Within HSE12s, TaRuGe (space group P-6m2) is found to have a lowest optical phonon at the zone centre (negative if imaginary) of 121.9 cm⁻¹. When MoO3 (Pnma) is measured, the electronic permittivity is 5.31 and the refractive index is 2.3. molybdenum trioxide (MoO3) (space group P63) was studied in r2SCAN meta-GGA, where its lowest optical phonon at the zone centre (negative if imaginary) equals 155.4 cm⁻¹, its mean electronic relative permittivity equals 5.641 and its long-wavelength refractive index (mean over directions) equals 2.375. Within DFT (PBEsol), CsLiZnF6 (space group P312) (applied [11-20]–[1-100] shear of +1.5%) is found to have a lowest optical phonon at the zone centre (negative if imaginary) of 60.76 cm⁻¹. CaPdSn (space group P4/nmm) (fixed CaNiSn cell) was studied in SevenNet-l3i5 (machine-learned potential), where its lowest optical phonon at the zone centre (negative if imaginary) equals 36.00 cm⁻¹. wurtzite beryllium telluride was studied in r2SCAN meta-GGA, where its lowest optical phonon at the zone centre (negative if imaginary) equals 69.94 cm⁻¹, its mean lattice thermal conductivity at 300 K equals 62.33 W/(m K), its lattice thermal conductivity across the c axis at 300 K equals 62.51 W/(m K), its lattice thermal conductivity along the c axis at 300 K equals 61.99 W/(m K) and its mean lattice thermal conductivity at 300 K with a single isotope of each element equals 125.5 W/(m K). Within r2SCAN+rVV10, mercury(II) cyanamide (HgCN2) (space group P21/c) (+2.4% strain applied along the [001] axis) is found to have a lowest optical phonon at the zone centre (negative if imaginary) of 31.73 cm⁻¹. Within HSE06 hybrid DFT, Al3SbS4Se2 (space group Cm) is found to have a lowest optical phonon at the zone centre (negative if imaginary) of 45.53 cm⁻¹. Ti2WMoS2Se6 (space group Pmm2) (+2% biaxial strain in the (010) plane) was studied in r2SCAN+D3(BJ), where its lowest optical phonon at the zone centre (negative if imaginary) equals 22.42 cm⁻¹. Ga3AlPSb3 (space group R3m) was studied in r2SCAN meta-GGA, where its lowest optical phonon at the zone centre (negative if imaginary) equals 41.91 cm⁻¹. Within HISS, BN (space group F-43m) (+2.4% uniaxial strain along [001]) is found to have a lowest optical phonon at the zone centre (negative if imaginary) of 1079 cm⁻¹. Within PBE0, AgCd2InS4 (space group I-42m) (1.5 GPa) is found to have a lowest optical phonon at the zone centre (negative if imaginary) of 44.61 cm⁻¹. Within DFT (PBEsol), In3Ga2As5 (space group R3m) is found to have a lowest optical phonon at the zone centre (negative if imaginary) of 32.85 cm⁻¹. Within r2SCAN meta-GGA, Hg4CdSeTe4 (space group R3m) (+1.2% shear strain between [11-20] and [0001]) is found to have a lowest optical phonon at the zone centre (negative if imaginary) of 15.12 cm⁻¹. K2Mg2Si2O7 (space group P-31m) (4.5 GPa) was studied in SevenNet-0+D3(BJ) (machine-learned potential), where its lowest optical phonon at the zone centre (negative if imaginary) equals 150.2 cm⁻¹. Within r2SCAN+D3(BJ), CH2As4 (space group Pm) is found to have a lowest optical phonon at the zone centre (negative if imaginary) of -87.73 cm⁻¹. Sn3Se4Te2 (space group P3m1) (1 GPa) was studied in rVV10 (remark: doubtful: it relaxed to a cell whose proportions differ from the given one's by over 8%), where its lowest optical phonon at the zone centre (negative if imaginary) equals 17.08 cm⁻¹. Within DFT (PBEsol), Pb5SnS2Te4 (space group Pm) (-1.2% biaxial strain in the (100) plane) is found to have a lowest optical phonon at the zone centre (negative if imaginary) of 30.12 cm⁻¹. Within DFT (PBEsol), GeSn2 (space group P3m1) is found to have a lowest optical phonon at the zone centre (negative if imaginary) of 24.62 cm⁻¹. Ru4GeSi3 (space group R3) (4 GPa) was studied in DFT (PBEsol), where its lowest optical phonon at the zone centre (negative if imaginary) equals 153.0 cm⁻¹, its mean lattice thermal conductivity at 300 K equals 12.16 W/(m K), its lattice thermal conductivity across the c axis at 300 K equals 11.79 W/(m K), its lattice thermal conductivity along the c axis at 300 K equals 12.91 W/(m K) and its mean lattice thermal conductivity at 300 K with a single isotope of each element equals 12.55 W/(m K). Within SevenNet-0 (machine-learned potential), Ga5P2As3 (space group C2) (on the lattice of In5P2As3) is found to have a lowest optical phonon at the zone centre (negative if imaginary) of 83.09 cm⁻¹. Ni3In2Ge (space group P6/mmm) (under biaxial strain of -1.6% in the (11-20) plane) was studied in DFT (PBEsol), where its lowest optical phonon at the zone centre (negative if imaginary) equals -37.31 cm⁻¹. cesium bifluoride (CsHF2) (space group R-3m) was studied in SevenNet-l3i5 (machine-learned potential), where its lowest optical phonon at the zone centre (negative if imaginary) equals 83.21 cm⁻¹. Within AM05, chalcopyrite silver indium telluride is found to have a lowest optical phonon at the zone centre (negative if imaginary) of 31.57 cm⁻¹. Within DFT (PBEsol), Ti3Cu (space group Pm-3n) is found to have a lowest optical phonon at the zone centre (negative if imaginary) of 131.7 cm⁻¹. Within MACE-MPA-0+D3(BJ) (machine-learned potential), Sc2OS2 (space group Cmc21) is found to have a lowest optical phonon at the zone centre (negative if imaginary) of 130.8 cm⁻¹. Within DFT (PBEsol), ScZnGa5 (space group P4/mmm) is found to have a lowest optical phonon at the zone centre (negative if imaginary) of 54.62 cm⁻¹, a resistivity from phonons at 300 K (in the basal plane) of 21.10 μΩ cm, a resistivity from phonons at 300 K (along c) of 23.29 μΩ cm, an electron-phonon coupling constant λ of 0.727 and an electrons' mean free path at 300 K of 5.776 nm. magnesium nitride (Mg3N2) (space group P-3m1) was studied in HSE06 hybrid DFT, where its lowest optical phonon at the zone centre (negative if imaginary) equals 211.4 cm⁻¹. Within r2SCAN meta-GGA, magnesium oxide (MgO) (space group Fm-3m) (applied [001]–[110] shear of +4.5%) is found to have a lowest optical phonon at the zone centre (negative if imaginary) of 396.0 cm⁻¹. Within r2SCAN meta-GGA, GaAl2N3 (space group Immm) (-0.8% strain applied along the [010] axis) is found to have a lowest optical phonon at the zone centre (negative if imaginary) of 191.1 cm⁻¹, a mean lattice thermal conductivity at 300 K of 28.62 W/(m K) and a mean lattice thermal conductivity at 300 K with a single isotope of each element of 28.85 W/(m K). bismuth indate (BiInO3) (space group Pna21) (+1.5% equibiaxial strain in (010), other strain components zero) was studied in PET-OMat-S (machine-learned potential), where its lowest optical phonon at the zone centre (negative if imaginary) equals 58.57 cm⁻¹. HfCo2Cu (space group P4/mmm) (on the lattice of HfRh2Cu) was studied in optPBE-vdW, where its lowest optical phonon at the zone centre (negative if imaginary) equals 102.4 cm⁻¹. HfNbCSn (space group P63mc) was studied in DFT (PBEsol), where its lowest optical phonon at the zone centre (negative if imaginary) equals 61.21 cm⁻¹, its resistivity from phonons at 300 K (in the basal plane) equals 20.29 μΩ cm, its resistivity from phonons at 300 K (along c) equals 61.78 μΩ cm, its electron-phonon coupling constant λ equals 0.555 and its electrons' mean free path at 300 K equals 5.675 nm.